* SnGeTe2 (space group R3m): r2SCAN+rVV10 magnetic moment per atom 0.0 μB per atom
* Ir3BeSi2 (space group P-3m1): DFT-r2SCAN magnetic moment per atom 0.1 μB per atom
* yttrium tantalum nitride Y3TaN4 (space group C2/c): DFT-r2SCAN magnetic moment per atom 0.0 μB per atom
* AgCu11Cd6Ge5PoTe24 (space group P1): HSEsol magnetic moment per atom 0.0 μB per atom